Ge(Se0.75S0.25)2 (I-42d), random mixed crystal
functional: r²SCAN+rVV10
mixing energy: 4.1 meV/atom
interaction parameter: 0.033 eV per shared site
density: 4.39 g/cm³
volume above Vegard's law: 0.4 %

cubic ordered Hf0.125Ti0.875N (Fm-3m), (110) surface plane, outermost layer Ti4N4, subsurface HfTi3N4 and, on the other side, outermost layer HfTi3N4, subsurface Ti4N4
functional: DFT-r2SCAN
mean surface energy: 2.94 J/m²
mean tensile surface stress averaged over directions: 1.1 N/m

hexagonal Sc6MnSb2 (P-62m), (0001) surface plane, outermost layer Sc3Mn, subsurface Sc3Sb2
functional: DFT-r2SCAN
work function: 3.37 eV

tetragonal PtSe (P42/mmc), (102) surface plane, outermost layer a half-occupied layer of Pt, subsurface PtSe2
functional: DFT-r2SCAN
work function: 5.17 eV

orthorhombic Sb2O3 (Pccn), V(O) defect, 4c site (0.25, 0.25, 0.02), most favorable growth conditions for this defect
functional: r²SCAN with HSE06 band edges
remark: further charges may be stable
formation energy with Fermi level at valence band top (charge +2): -2.84 eV
formation energy with Fermi level at valence band top (charge 0): 1.22 eV

beta-CrPO4 (Cmcm), V(Cr)^{0} defect, Cr-rich limit
functional: r²SCAN+U
formation energy: 9.28 eV

monoclinic InGaZnO4 (P2/m), N(O)-Li(Zn), chemically ordered alloy
functional: PBE0
transition level above valence band (+3/-1): 1.65 eV
transition level above valence band (-1/-2): 3.26 eV

orthorhombic BaYAgSe3 (Cmcm), V(Se) defect, 8f site at (0, 0.36, 0.05)
functional: DFT-HSE06
remark: further charges may be stable
transition level above valence band (+2/+1): 0.85 eV
transition level below conduction band (+2/+1): 1.22 eV
transition level above valence band (+1/0): 1.19 eV
transition level below conduction band (+1/0): 0.88 eV

BaCoO2 (P3121), (10-10) surface, ending in half a plane of CoO over CoO, from the bulk band edges
functional: DFT-HSE06
ionization energy: 4.64 eV

MnSnSb2O8 (Cmmm), (010) surface, ending in 2 O over MnSnSb2O4
functional: DFT-r2SCAN
moment within spheres of topmost atoms (Mn): 4.03 μB

hexagonal AmPd2Pt3 (P6/mmm)
functional: DFT-r2SCAN
magnetic moment: 0.00 μB per atom

tetragonal La2PtO2 (I4/mmm), (103) surface plane, outermost layer O, subsurface La
functional: DFT-r2SCAN
surface energy: 0.68 J/m²

orthorhombic AgNiSbS3 (P212121), V(Ag) defect, defect formation energy minimized over growth conditions
functional: r²SCAN with HSE06 band edges
remark: further charges may be stable
formation energy with Fermi level in mid gap: 0.46 eV

monoclinic AgAlSeS (Cc), (010) surface plane, outermost layer AgSe, subsurface Al, from the bulk band edges
functional: DFT-HSE06
ionization energy: 6.56 eV

monoclinic InGa2As3 (Cc), V(In) defect
functional: r²SCAN+rVV10 with HSE06 band edges
transition level above valence band (+1/-3): 0.58 eV
transition level below conduction band (+1/-3): 0.43 eV

orthorhombic Er2Ni2Al (Immm), Mn as a dilute alloying solute
functional: DFT-r2SCAN
remark: it replaces Al; 4f moments left out
heat of solution at saturation: 0.08 eV
change of volume: 0.6 Å³ per solute atom
solute moment: 3.7 μB